Simulation summary

[r²SCAN+U] SrNi2V2O8 in R-3: square root of the c-axis mean-square displacement (MSD) of O at 298 K = 0.097 Å, rms vibrational amplitude of oxygen in a direction perpendicular to c at 298 K = 0.095 Å